| Crystal | Space group | Case | experimental value | Theory | Remark | Result |
|---|---|---|---|---|---|---|
| C54 TiSi2 | Fddd | Mo substituting for Ti, 1 in 12 | - | SevenNet-l3i5 (machine-learned potential) | - | substitution energy 0.0 eV |
| In3SbBi2 | P3m1, no. 156 | neutral antisite Bi on the Sb sublattice, supercell of 24 atoms | - | DFT (PBEsol) | doubtful | density of states within about 0.4 eV of the Fermi level 0.105 states/eV per atom |
| BaRhAgAs2(100) slab | I-4m2, no. 119 | film 8.9 angstroms in thickness | - | DFT (PBE) | - | surface energy 0.4 J/m² |
| Zn6P3I2Cl | - | 2D form | - | DFT (PBEsol) | doubtful | ionization potential 3.9 eV |
| ordered Ge0.625Si0.375 | Cm, no. 8 | P replacing Ge (site 3 of 5), 1 of 20 replaced | - | DFT (PBE) | doubtful | substitution energy 0.2 eV |
| ordered Ge0.75Sn0.25 | P-4m2, no. 115 | neutral Ge-site vacancy (next to 4 Ge), 32-atom host supercell, Sn-rich regime | - | PET-OMAD-S (machine-learned potential) | - | formation energy 1.9 eV |
| WMoC | P21212 | (001) surface, 18.1 Å film | - | DFT (PBEsol) | - | surface energy 3.6 J/m² |
| Cs4WSeO6 | P3, no. 143 | - | - | PET-OMat-S+D3(BJ) (machine-learned potential) | - | volume 27 Å³ per atom |
| chalcopyrite-type zinc germanium phosphide(110) slab | - | film 5.8 angstroms in thickness | bulk ZnGeP2 (I-42d): smallest direct gap = 2.39 eV (300 K, reflectance spectra) | PBE+D3 | - | theoretical smallest direct gap 0.431 eV |
| gallium nitride | Cmc21, no. 36 | Mg replacing Ga, (11-20)-oriented, in-plane biaxial strain of +1.2%, 1 of 16 sites doped | - | DFT-LDA | - | lattice constant a 3.136 Å; lattice constant b 5.531 Å; lattice constant c 5.206 Å; mean distance from the doped site to its 4 nearest neighbours 2.037 Å; change in volume per atom 0.117 % |
| PdNiSi2 | P21/m, no. 11 | neutral interstitial Pd, 32-atom host supercell, chemical potentials taken from the elemental phases | - | PET-OMat-S (machine-learned potential) | - | formation energy 0.1 eV |
| Cd3HgSTe3 | R3m | - | - | DFT-LDA | - | lattice constant a 8.887 Å; lattice constant c 10.81 Å; density 6.421 g/cm³; mean distance to the nearest neighbour 2.634 Å; mean distance from S to its 4 nearest neighbours 2.560 Å |
| alpha-quartz silica(0001) slab | P3221, no. 154 | film 16.4 angstroms in thickness | bulk SiO2 (α-quartz, P3121): band gap = 8.9 eV | PW91 | - | theoretical band gap 3.9 eV |
| CdSnI2Br2 | C2/m, no. 12 | - | - | rev-vdW-DF2 | - | mean distance from Br to its 3 nearest neighbours 2.917 Å; mean distance from I to its 3 nearest neighbours 3.105 Å |
| magnesium fluoride | P3121, no. 152 | O replacing F, 5.56% O-doped | - | RPBE | - | net spin moment of the cell 1 μB; largest spin moment on one atom 0.524 μB |
| rock-salt cadmium oxide(110) slab | - | film 6.6 angstroms in thickness | - | BLYP | doubtful | work function 4.9 eV |
| lutetium nickel borocarbide(100) slab | I4/mmm, no. 139 | film 7.0 angstroms in thickness | - | DFT (PBEsol) | doubtful: it includes the strain energy of another functional's geometry | surface energy 2.7 J/m² |
| KNa3Ta2Nb2O12 | P-4m2, no. 115 | - | - | DFT (PBE) | doubtful | mean electron effective mass 0.41 electron masses |
| GaP | R3m | Zn substituting for Ga, under +1.6% of biaxial strain in the (111) plane, 1 in 16 | - | PET-OMAD-S (machine-learned potential) | - | substitution energy 0.7 eV |
| HgBa2CuO4 | P4/mmm, no. 123 | neutral O-site vacancy (5-fold site), supercell of 32 atoms | - | DFT (PBEsol) | - | mean outward shift of the defect site's first shell of neighbours -0.122 Å; largest shift of a host atom 0.134 Å |
| CaCo2As2 | I4/mmm, no. 139 | Ni replacing Co, 1 of 10 replaced | - | PET-OMat-S (machine-learned potential) | - | substitution energy -0.1 eV |
| HfCoNiSi2 | I-4m2, no. 119 | - | - | RPBE | - | density of states within about 0.2 eV of the Fermi level 0.651 states/eV per atom; spin polarisation near the Fermi level 2.61 %; largest spin moment on one atom 0.398 μB |
| Li4C2S5O | P1, no. 1 | - | - | DFT (PBE) | doubtful: it includes the strain energy of another functional's geometry | formation energy -0.7 eV per atom |
| iron(111) slab | Fm-3m, no. 225 | film 21.6 angstroms in thickness | Fe (Im-3m): mean surface energy = 2 J/m² (rounded value) | MACE-MPA-0 (machine-learned potential) | - | surface energy 2.4 J/m² |